DFT results

[transition-state theory on rev-vdW-DF2//r2SCAN+rVV10] amorphous HfO2 with 6.7 OH/nm², trimethylindium adsorbed on a full inhibitor layer of butanethiol (bound by BuSH + OH* → C4H9S* + H2O; 3.3 per nm²), less one molecule per cell,, surface cell area 1.19 nm² (remark: not checked against measurements; one patch of a glass that a learned potential made; with estimated vibrations): Arrhenius activation energy of molecular desorption at 250 °C = 0.85 eV, decadic logarithm of the molecular desorption rate constant in s⁻¹ at 150 °C = 8.7, decadic logarithm of the molecular desorption rate constant in s⁻¹ at 250 °C = 10.7, decadic logarithm of the molecular desorption rate constant in s⁻¹ at 350 °C = 12.0
[transition-state theory on optB88-vdW//r2SCAN+rVV10] TiN(100) (clean surface), reaction [C4H9S]* + InMe3 → Me* + [C4H9S]InMe2 (InMe3 = trimethylindium) at a full inhibitor layer of butanethiol (bound by BuSH → C4H9S* + ½ H2; 5.6 per nm²), less one molecule per cell,, 10 Pa gas pressure, 1.78 nm² cell (remark: not checked against measurements; from a constrained structure, not a true saddle; its electronic state is in doubt; the products lie above the transition state; the reference layer relaxed to a lower form; the top may be a constrained point on the way into the layer; with estimated vibrations): Arrhenius E_a of the reaction from the adsorbed state at 250 °C = 0.47 eV, log10(k/s⁻¹) from the adsorbed state at 250 °C = 6.6
[RPBE//r2SCAN+rVV10] W(110) with a (2×1) array of threefold-coordinated O adatoms at a coverage of 0.5 ML, reaction Mo(CO)6 → Mo(CO)5* + CO*, surface cell area 1.13 nm² (remark: r2SCAN+rVV10 missed its lab check on barriers): ΔE‡ relative to the separated reactants = 1.59 eV
[transition-state theory on optB88-vdW//r2SCAN+rVV10] O-precovered Ru(0001) (θ = 0.25 ML, hcp hollows, 2×2 structure), reaction Hf(NMe2)4 → C8H23HfN4* + H* (by C-H scission, on the surface's metal atoms; Hf(NMe2)4 = tetrakis(dimethylamido)hafnium) at a full inhibitor layer of aniline (bound by aniline → C6H6N* + ½ H2; 4.0 per nm²), 10 Pa gas pressure, 1.76 nm² cell (remark: not checked against measurements; a product has no bond to the surface, and might desorb; assumes that the H is carried off; with estimated vibrations): log10(net TOF / s⁻¹) at 150 °C, without competing reactions = -13.7, log10(net TOF / s⁻¹) at 250 °C, without competing reactions = -12.2, log10(net TOF / s⁻¹) at 350 °C, without competing reactions = -11.1